{"compound": "Mn₃Co₄Ga", "space_group": "#139", "method": "r2SCAN", "net magnetization [μB/atom]": 1.52}